## CdI2-type HfS$_2$, neutral H$_\text{i}$ defect, 27-atom cell
PBE+D3(BJ) results
remark: doubtful
net spin moment of the cell: 0.347 μB
largest spin moment on one atom: 0.024 μB

## SrSi$_2$ (#164), (11-20) facet, 5.9 Å film
vdW-DF-cx results
work function: 3.34 eV